First-principles data

[rMS-RPBEl] Al2 Cu1 Pd1 (space group No. 123), constrained to the PdCuZn2 lattice: DOS near EF (about ±0.2 eV) = 0.237 states/eV per atom, mean magnitude of the group velocity on the Fermi surface = 10.62 10⁵ m/s
[DFT (PBEsol)] Al3 P5 Sb2 (space group No. 119), under an applied pressure of 3 GPa: DOS near EF (about ±0.2 eV) = 0.154 states/eV per atom
[r2SCAN meta-GGA] Ba1 Ga2 Ir1 Rh1 (space group No. 119): DOS near EF (about ±0.2 eV) = 0.276 states/eV per atom, orientationally averaged unscreened plasma frequency = 2.168 eV, ab-plane unscreened plasma frequency = 2.268 eV, bulk resistivity × MFP, directional mean = 52.13 10⁻¹⁶ Ω m², bulk resistivity × MFP, basal plane = 52.69 10⁻¹⁶ Ω m²
[SG4] Cr5 Cu1 (space group No. 65): DOS near EF (about ±0.2 eV) = 0.916 states/eV per atom